{"formula": "hafnium tantalum boride HfTaB4", "sg": "P6/mmm", "xc": "DFT (r2SCAN)", "σ_abs/V for a small spherical nanoparticle in water at λ = 400–700 nm [μm²/μm³]": 19, "σ_abs/V for a small spherical nanoparticle in water at λ = 700–1350 nm [μm²/μm³]": 4.4}
{"formula": "Ca-Pd-Cu compound Ca2PdCu", "sg": "Fm-3m", "xc": "DFT (r2SCAN)", "σ_abs/V for a small spherical nanoparticle in water at λ = 400–700 nm [μm²/μm³]": 39, "σ_abs/V for a small spherical nanoparticle in water at λ = 700–1350 nm [μm²/μm³]": 5.0}
{"formula": "Au-Zn-Al compound Au3ZnAl", "sg": "Cmcm", "xc": "DFT (r2SCAN)", "σ_abs/V for a small spherical nanoparticle in water at λ = 400–700 nm [μm²/μm³]": 14, "σ_abs/V for a small spherical nanoparticle in water at λ = 700–1350 nm [μm²/μm³]": 2.4}
{"formula": "barium silver selenide BaAg6Se4", "sg": "I4/mmm", "xc": "DFT (r2SCAN)", "σ_abs/V for a small spherical nanoparticle in water at λ = 400–700 nm [μm²/μm³]": 9.5, "σ_abs/V for a small spherical nanoparticle in water at λ = 700–1350 nm [μm²/μm³]": 3.1}